Computed values

formula	space group	theory	minimum optical phonon frequency ω$_{min}$ at the Γ point (imaginary modes negative) [cm^-1]
hafnium zirconium tin oxide HfZr$_3$SnO$_{10}$	R3m, no. 160	SevenNet-0 (machine-learned potential)	69.38
intermetallic ZrPt$_6$Al	P4/mmm, no. 123	EAM (force field)	55.21